Calculated properties

crystal & case & functional & remark & result \\
\hline
one substitutional Sc at a first-layer Ti site on Si/Ti-terminated TiSi$_2$(131) (C54 structure) & unit cell with a < b < c & RPBE on rescaled rev-vdW-DF2 geometries & the same calculation in rev-vdW-DF2 missed its lab check on pure metals & reaction energy ΔE for host + Sc(s) → Sc-substituted host + Ti(s) -0.40 eV; E$_{segr}$ from a like site at 4.6 Å depth to this site (negative if exothermic) -1.14 eV \\
Al/Ru-terminated RuAl(110) with one Ru atom 2.1 Å below the surface replaced by Ir & - & BEEF-vdW on rescaled rev-vdW-DF2 geometries & the same calculation in rev-vdW-DF2 missed its lab check on pure metals & reaction energy ΔE for host + Ir(s) → Ir-substituted host + Ru(s) -0.73 eV; E$_{segr}$ from a like site at 4.2 Å depth to this site (negative if exothermic) 0.08 eV \\